DFT results

We ran rev-vdW-DF2 on cubic Ag2LiGaF6 (Fm-3m, cubic) and found that its reciprocal of the direction-averaged inverse hole effective mass is 2.768 m_e.
When orthorhombic ScHf2N2 (Immm, orthorhombic) is calculated with r2SCAN-L, the density of states N(E) averaged over approximately EF ± 0.2 eV is 0.475 states/eV per atom.
When monoclinic K2GeSeTe (P21/m, monoclinic) is calculated with BEEF-vdW, the reciprocal of the direction-averaged inverse hole effective mass is 0.636 m_e.
We ran LAK on tetragonal InTiAl2Sb4 (I-4, tetragonal) and found that its magnetic moment per atom is 0.12 μB/atom.
We ran HSE06 on InO (I4/mmm) and found that its average volume per atom is 18.2 A^3/atom.
We ran r2SCAN on cubic TaCo2In (Fm-3m, cubic) (lattice parameters set to TaRu2In values) and found that its mean nearest-neighbor separation is 2.741 angstrom and its average distance from the Co site to its 8 nearest neighbors is 2.741 angstrom.
When hexagonal YNiGa (P63/mmc, hexagonal) is calculated with PBEsol, the modulus of rigidity (Hill average) is 31.30 GPa, the Hill Young's modulus EH is 84.61 GPa, the elastic stiffness c11 is 161.2 GPa, the elastic stiffness c12 is 108.8 GPa, the elastic stiffness c13 is 75.67 GPa and the elastic stiffness c33 is 89.39 GPa.
When rhombohedral B5P3AsSb (R3m, rhombohedral) (under +3.6% shear between [1-100] and [0001]) is calculated with PBE0, the calculated E_gap is 1.23 eV.